We ran r²SCAN+rVV10 on tetrakis(dimethylamido)hafnium adsorbed on a full inhibitor layer of pentanenitrile (bound by BuCN → C5H8N* + ½ H2; 2.5 per nm²), less one molecule per cell, on Ru(0001) (clean surface) (supercell area of 1.57 nm²) (remark: not checked against measurements) and found that its adsorption energy of the intact molecule, negative when bound is -2.06 eV.

We ran optB88-vdW//r²SCAN+rVV10 on HfI4 adsorbed on a full inhibitor layer of aniline (bound by aniline → C6H6N* + ½ H2; 2.7 per nm²), less one molecule per cell, on W(110) (clean surface) (supercell area of 1.48 nm²) (remark: not checked against measurements) and found that its adsorption energy of the intact molecule, negative when bound is -2.25 eV.

When tris(methylcyclopentadienyl)yttrium adsorbed on a full inhibitor layer of (dimethylamino)trimethylsilane (bound by SiMe3(NMe2) + H* → SiC3H9* + C2H7N; 2.5 per nm²), less one molecule per cell, on a-HfO2 slab with 6.7 surface OH per nm² (supercell area of 1.19 nm²) is calculated with r²SCAN+rVV10 (remark: not checked against measurements; one patch of a glass that a learned potential made), the adsorption energy of the intact molecule, negative when bound is -1.09 eV.

We ran r²SCAN+rVV10 on trimethylgallium adsorbed on a full inhibitor layer of aniline (bound by aniline → C6H6N* + ½ H2; 4.5 per nm²) on bare TiN(100) surface (supercell area of 1.78 nm²) (remark: not checked against measurements) and found that its adsorption energy of the intact molecule, negative when bound is -0.50 eV.

We ran rev-vdW-DF2//r²SCAN+rVV10 on AlCl3 adsorbed on a full inhibitor layer of aniline (bound by aniline → C6H6N* + ½ H2; 5.4 per nm²) on Cu(111) (clean surface) (supercell area of 1.48 nm²) (remark: not checked against measurements) and found that its adsorption energy of the intact molecule, negative when bound is -0.66 eV.

We ran HSE06-D3(BJ)//r²SCAN+rVV10 on MoO2Cl2 adsorbed on a full inhibitor layer of benzoic acid (bound by PhCOOH + OH* → C7H5O2* + H2O; 3.4 per nm²), less one molecule per cell, on amorphous SiO2 with 4.1 OH per nm² (1.45 nm² cell) (remark: not checked against measurements; one patch of a glass that a learned potential made; the slab has a lower form) and found that its adsorption energy of the intact molecule, negative when bound is -1.07 eV.

We ran rev-vdW-DF2//r²SCAN+rVV10 on MoO2Br2 adsorbed on a full inhibitor layer of acetic acid (bound by AcOH + OH* → C2H3O2* + H2O; 5.4 per nm²), less one molecule per cell, on a-Al2O3 slab with 7.2 surface OH per nm² (supercell area of 1.11 nm²) (remark: not checked against measurements; one patch of a glass that a learned potential made; the reference layer relaxed to a lower form; the slab has a lower form) and found that its adsorption energy of the intact molecule, negative when bound is -0.86 eV.